According to DFT (PBEsol), PdPtSi2 (Pmn21) has a density of 10.09 g/cm³, a mean distance to the nearest neighbour of 2.423 Å, a lattice constant a of 3.560 Å, a lattice constant b of 5.545 Å, a lattice constant c of 5.966 Å and a mean distance from the Pt site to its 10 nearest neighbours of 2.653 Å.
According to r2SCAN meta-GGA, thortveitite-type In2Ge2O7 (C2/m) (at 6 GPa) has a theoretical band gap of 2.97 eV. Measurements on In2Ge2O7 (C2/m) at ambient pressure find a band gap of 4.43 eV.
At the DFT (PBE) level, Co$_3$Fe$_2$Ni$_3$ (P$\bar{4}$m2) (-2.4% (001) biaxial strain) shows a density of states within about 0.2 eV of the Fermi level of 0.814 states/eV per atom, a spin polarisation near the Fermi level of -61.70 %, a largest spin moment on one atom of 2.726 μB, an energy relative to the unstrained cell of 10.46 meV/atom and a mean in-plane stress, positive in tension of -6.537 GPa.
According to PW91, MoIrGe2 (P21) (-2.4% biaxial strain in the (001) plane, other dimensions held) has a theoretical band gap of 0.00 eV.
At the DFT (PBE) level, Ag$_3$Hg (Pm$\bar{3}$m) shows a density of states within about 0.2 eV of the Fermi level of 0.265 states/eV per atom, a mean Fermi velocity of 13.14 10⁵ m/s, a shear modulus (Hill average) of 22.44 GPa, a Young's modulus (Hill average) of 61.78 GPa, an elastic constant C11 of 99.70 GPa and an elastic constant C12 of 74.93 GPa.
At the PET-MAD-S 1.6 (machine-learned potential) level, InN$_5$Sc$_4$ (R$\bar{3}$m) (+1.5% strain applied along the [11$\bar{2}$0] axis) shows an energy relative to the unstrained cell of 2.899 meV/atom and a uniaxial stress, positive in tension of 5.310 GPa.
At the DFT (PBE) level, HfO$_6$RuSr$_2$ (I4/m) shows a volume of 13.2 Å³ per atom.
According to rVV10, F$_6$Pb$_2$Zn (I4/mmm) (at 5 GPa) has a mean electron effective mass of 0.86 electron masses.
According to SevenNet-0 (machine-learned potential), CInNb$_2$ MAX phase has a lowest optical phonon at the zone centre (negative if imaginary) of 39.88 cm⁻¹.
According to r2SCAN meta-GGA, Cd$_2$S$_3$Zn (P3m1) has a mean electron effective mass of 0.16 electron masses.
According to GFN1-xTB (tight binding), C$_7$Si$_5$ (Cm) (-1% (010) biaxial strain) has a theoretical band gap of 0.00 eV.
According to PET-OMat-S (machine-learned potential), Bi$_2$GeSeTe$_3$ (Imm2) (remark: without LO-TO splitting) has a highest zone-center phonon frequency of 172 cm⁻¹.